Crystal; Symmetry; Case; Functional; Remark; Result
Hf2Ge; I4/mcm; -1% biaxial strain in the (001) plane; MACE-MPA-0 (machine-learned potential); -; volume 19 Å³ per atom
YLaO3; P3m1, trigonal; -; r2SCAN meta-GGA; -; formation energy from the elements -3.8 eV atom⁻¹
Rb3TaO8; I-42m, tetragonal; on the lattice of K3TaO8; HSE06@PBE; -; calculated energy band gap 5.7 eV
InScO3; C2/m; -; r2SCAN meta-GGA; -; calculated direct band gap 3.638 eV
KLaTi2O6; Pmm2; -; DFT (PBEsol); doubtful; harmonic average of the effective mass of holes over crystal directions 1.184 m_e
Pb2Ge5Si5; P3m1, trigonal; -; MACE-MPA-0 (machine-learned potential); without LO-TO splitting; maximum zone-center phonon frequency (no LO-TO splitting) 390 cm⁻¹
Ge5SiN8; R-3m, rhombohedral; +3% biaxial strain in the (0001) plane, other dimensions held; PW91; -; calculated direct band gap 1.354 eV
ThOs2B2; Fddd, orthorhombic; +1.5% biaxial strain in the (010) plane; SevenNet-l3i5 (machine-learned potential); without LO-TO splitting; maximum zone-center phonon frequency (no LO-TO splitting) 780 cm⁻¹